Calculated properties

Calculations on MgZnSe2 in P-4m2 with r²SCAN+rVV10 yield a magnetization M of 0.00 μ_B/atom. Calculations on SrZn2Te3 in Cc with r²SCAN+rVV10 yield a magnetization M of 0.00 μ_B/atom. Calculations on Mg4Ga8Sn4AsN15 in Cm with r²SCANh yield a magnetization M of 0.00 μ_B/atom. With r²SCANh, we obtain for Zn11GeMo12O48 in C2 a magnetization M of 0.00 μ_B/atom. With r²SCAN, we obtain for Sr3Fe2O7 in I4/mmm (remark: the magnetic order is undecided) a magnetization M of 0.00 μ_B/atom. Calculations on Y7In3N2 in Cmmm with r²SCAN yield a magnetization M of 0.00 μ_B/atom. Calculations on SrGaP in Pnma with HSE yield a magnetization M of 0.00 μ_B/atom. Calculations on MgZn2Se3 in Imm2 with HSE yield a magnetization M of 0.00 μ_B/atom. With GGA-PBEsol, we obtain for ScTaRu2 in Fm-3m a magnetization M of 0.00 μ_B/atom. Calculations on BaSr2SiO5 in I4/mcm with r²SCAN yield a magnetization M of 0.00 μ_B/atom. With r²SCAN, we obtain for Cu2GeO3 in Cc a magnetization M of 0.00 μ_B/atom. With r²SCAN+rVV10, we obtain for Cs2In7Sb in P-4m2 a magnetization M of 0.00 μ_B/atom. Calculations on Pm2TlTe in Cmcm with r²SCAN+rVV10 (remark: 4f moments left out) yield a magnetization M of 0.00 μ_B/atom. With r²SCAN, we obtain for BaBiO3 in R3 a magnetization M of 0.00 μ_B/atom. Calculations on CaMnF5 in C2/c with r²SCAN+U yield a magnetization M of 0.00 μ_B/atom. With r²SCAN, we obtain for NiCrO4 in Cmcm a magnetization M of 0.00 μ_B/atom.